| compound | space group | theory | mixing enthalpy with respect to Cm InSb₃STe₅ and Cm InSb₃SSe₅ [meV/atom] |
|---|---|---|---|
| InSb3STe2Se3 | Cm | r2SCAN+D3(BJ)-ATM | -0.852 |